| crystal | symmetry | system | method | remark | result |
|---|---|---|---|---|---|
| ordered Mg₀.₂₅Zn₁.₇₅Si | P-43m | - | DFT-LDA | - | highest zone-centre vibration of the computed cell 376.0 cm⁻¹; energy of mixing from Mg2Si and Zn2Si in the Fm-3m structure 7.009 meV/atom |
| silver thioarsenate | I-42m | - | DD-r2SCANH | - | calculated band gap 1.56 eV |
| Al₄N₃P | Pm | -1.5% (001) biaxial strain | hybrid DFT (HSE06) | - | calculated smallest direct gap 1.350 eV; energy relative to the unstrained cell 5.479 meV/atom; mean in-plane stress, positive in tension -4.761 GPa |
| ClF₂Rb | C2/m | - | r2SCAN0 | - | calculated smallest direct gap 6.716 eV |
| Li₂MgSe₄Ti | P2/m | in the Li₂MgZrSe₄ lattice | SCAN0 | - | calculated smallest direct gap 1.851 eV |
| CsTe₂Y | R3m | - | optB88-vdW | doubtful: it includes the strain energy of another functional's geometry | energy of formation -1.49 eV/atom |
| Mo₃SSe₄Te | Cm | -2.4% (100) biaxial strain | GFN1-xTB (tight binding) | doubtful: it relaxed to a cell whose proportions differ from the given one's by over 8% | volume 19.1 Å³/atom |
| Ag₃PY | P4mm | - | rSCAN | - | volume 19.7 Å³/atom |
| Fe₂PSiSr | I4mm | in the CaFe₂SiP lattice | DFT (PBEsol) | - | lowest optical phonon at the zone centre (negative if imaginary) 190.2 cm⁻¹ |
| Ca4Cd4SiGe3 | I4mm | - | DFT-LDA | doubtful: it includes the strain energy of another functional's geometry | energy of formation -0.51 eV/atom |
| Sc₂SeSn | R-3m | in the Sc₂GeSe lattice | r2SCAN-L | - | density of states within about 0.2 eV of the Fermi level 0.357 states/eV per atom; mean Fermi velocity 4.404 10⁵ m/s |
| Ga3BP3Sb | P3m1 | - | DFT (PBEsol) | - | elastic Debye temperature 330.4 K |